compound  system  functional  remark  (0/2+) charge transition level above the VBM [eV]  (0/2+) charge transition level below the CBM [eV]
normal spinel MgAl2O4  substitutional phosphorus on the aluminum site  r²SCAN with HSE06 band edges  the host's gap may be too narrow  4.64  2.54